Q: What does SevenNet-0 (machine-learned potential) give for Zn3S2Te (R3)?
A: The C44 is 16.49 GPa and the highest zone-center phonon frequency of the computed cell is 250.8 cm^-1.

Q: What does MACE-MPA-0 (machine-learned potential) give for ScInO₃ (P-3m1, No. 164)?
A: The C44 is 67.12 GPa and the highest zone-center phonon frequency of the computed cell is 541.5 cm^-1.